{"compound": "GaN (gallium nitride)", "system": "(Sc_Ga + N_i) complex, charge +2, spin 1/2, about Cs symmetry, nucleus: Ga with 4 N at 1.89 to 2.04 Å, 2.04 Å from the atom with the most spin, mean of 2 alike", "method": "DD-PBE0 on HSE06 geometries", "quadrupole coupling eQVzz/h of ⁶⁹Ga [MHz]": 67.7, "net spin on the atom (in its Voronoi cell) [electrons]": 0.034}
{"compound": "β-Ga2O3", "space_group": "C2/m, no. 12", "system": "Rh_Ga, charge +1, spin 1/2, on the Ga site with 6 O at a mean 2.00 Å, about Cs symmetry, nucleus: Ga with 6 O at 1.92 to 2.10 Å, 3.08 Å from the atom with the most spin, mean of 2 alike", "method": "hybrid DFT (HSE06)", "quadrupole coupling eQVzz/h of ⁶⁹Ga [MHz]": 12.5, "field-gradient asymmetry η": 0.09, "net spin on the atom (in its Voronoi cell) [electrons]": -0.001}